Computed values

crystal & space group & system & functional & VBM depth below vacuum [eV] \\
\hline
Ta2O5 (tantalum(V) oxide) & Cmmm & (010) surface plane, t_film = 6.5 Å & r²SCAN+D3(BJ)-ATM & 5.90 \\
Ga2NAs & R3m & (11-20) surface, 5.4 Å film & DFT-PBE & 4.83 \\